We ran r2SCAN+rVV10 on rev-vdW-DF2 geometries on one Mg atom on free-standing monolayer 1H-NbS2 with two S vacancies, one in each face and as close as they can be (remark: this method missed its lab check; noisy, as this method makes the sheet falsely magnetic) and found that its binding strength at the deepest site, measured from the isolated atom (positive if bound) is 2.92 eV, its saddle-point energy for permeation relative to the free atom is -0.85 eV, its energy change from an adatom on the pristine sheet to the most stable site is 0.12 eV and its transition-state energy for passing through the sheet, relative to an adatom on the pristine sheet is 2.19 eV. When one Bi atom on free-standing monolayer 1H-MoS2 with a 21.8° tilt boundary of pentagons and heptagons, with Mo-Mo bonds is calculated with rev-vdW-DF2 on r2SCAN+rVV10 geometries (remark: the same calculation in r2SCAN+rVV10 missed its lab check), the binding strength at the deepest site, measured from the isolated atom (positive if bound) is 2.08 eV, the saddle-point energy for permeation relative to the free atom is 1.65 eV, the energy change from an adatom on the pristine sheet to the most stable site is -1.68 eV and the transition-state energy for passing through the sheet, relative to an adatom on the pristine sheet is 2.05 eV. When one Ir atom on defect-free freestanding single-layer 1T-HfS₂ is calculated with RPBE on r2SCAN+rVV10 geometries (remark: the same calculation in r2SCAN+rVV10 missed its lab check), the binding strength at the deepest site, measured from the isolated atom (positive if bound) is 4.13 eV. We ran RPBE on r2SCAN+rVV10 geometries on single sodium adatom on suspended monolayer MoTe₂ (1H polytype) without defects (remark: the same calculation in r2SCAN+rVV10 missed its lab check) and found that its binding strength at the deepest site, measured from the isolated atom (positive if bound) is 0.53 eV and its saddle-point energy for permeation relative to the free atom is 2.99 eV. We ran HSE06+rVV10 on r2SCAN+rVV10 geometries on single Al atom on free-standing ML h-BN with an N-rich 5-7 tilt grain boundary (N-N bonds, misorientation 21.8°) (remark: the same calculation in r2SCAN+rVV10 missed its lab check) and found that its binding strength at the deepest site, measured from the isolated atom (positive if bound) is 2.21 eV and its energy change from an adatom on the pristine sheet to the most stable site is -1.89 eV. We ran rev-vdW-DF2 on r2SCAN+rVV10 geometries on lone vanadium atom on a free-standing one-layer 1T-PtSe₂ membrane with one missing Se atom in the top face (remark: the same calculation in r2SCAN+rVV10 missed its lab check; a lower state that displaces an atom of the sheet isn't counted) and found that its binding strength at the deepest site, measured from the isolated atom (positive if bound) is 5.13 eV and its energy change from an adatom on the pristine sheet to the most stable site is -2.05 eV. We ran rev-vdW-DF2 on r2SCAN+rVV10 geometries on one Nb atom on free-standing monolayer h-BN with a four-atom hole (one N and its three neighbours) (remark: the same calculation in r2SCAN+rVV10 missed its lab check) and found that its binding strength at the deepest site, measured from the isolated atom (positive if bound) is 12.05 eV and its energy change from an adatom on the pristine sheet to the most stable site is -11.02 eV. When a single Cs atom on free-standing graphene with a mono-H-terminated divacancy (4 rim atoms, one H each) is calculated with RPBE on r2SCAN+rVV10 geometries (remark: the same calculation in r2SCAN+rVV10 missed its lab check), the binding strength at the deepest site, measured from the isolated atom (positive if bound) is 1.20 eV, the saddle-point energy for permeation relative to the free atom is 6.33 eV, the energy change from an adatom on the pristine sheet to the most stable site is -0.10 eV and the transition-state energy for passing through the sheet, relative to an adatom on the pristine sheet is 7.43 eV. We ran RPBE on r2SCAN+rVV10 geometries on one Mn atom on free-standing monolayer h-BN with a single B vacancy, at 6% biaxial tension (remark: the same calculation in r2SCAN+rVV10 missed its lab check) and found that its binding strength at the deepest site, measured from the isolated atom (positive if bound) is 7.97 eV and its saddle-point energy for permeation relative to the free atom is -7.94 eV. When single Ag atom on freestanding monolayer 1H-MoS₂ with a top-and-bottom S pair both substituted by O is calculated with r2SCAN+rVV10 (remark: this method missed its lab check), the binding strength at the deepest site, measured from the isolated atom (positive if bound) is 0.89 eV, the saddle-point energy for permeation relative to the free atom is 5.04 eV, the relative energy of the deepest site (zero: Ag atom in its bulk) is 2.27 eV, the energy relative to bulk Ag at the transition state for passing through is 8.21 eV, the energy change from an adatom on the pristine sheet to the most stable site is -0.02 eV and the transition-state energy for passing through the sheet, relative to an adatom on the pristine sheet is 5.91 eV. We ran rev-vdW-DF2 on r2SCAN+rVV10 geometries on one Mo atom on free-standing monolayer h-BN with a single B vacancy whose 3 rim atoms are replaced by O (remark: the same calculation in r2SCAN+rVV10 missed its lab check) and found that its binding strength at the deepest site, measured from the isolated atom (positive if bound) is 0.30 eV, its saddle-point energy for permeation relative to the free atom is 2.22 eV, its energy change from an adatom on the pristine sheet to the most stable site is -0.04 eV and its transition-state energy for passing through the sheet, relative to an adatom on the pristine sheet is 2.47 eV. When an Ru adatom on free-standing bicrystalline graphene with a pentagon-heptagon tilt boundary, θ = 21.8° is calculated with RPBE on r2SCAN+rVV10 geometries (remark: the same calculation in r2SCAN+rVV10 missed its lab check), the binding strength at the deepest site, measured from the isolated atom (positive if bound) is 1.10 eV, the saddle-point energy for permeation relative to the free atom is 2.86 eV, the energy change from an adatom on the pristine sheet to the most stable site is -0.19 eV and the transition-state energy for passing through the sheet, relative to an adatom on the pristine sheet is 3.77 eV.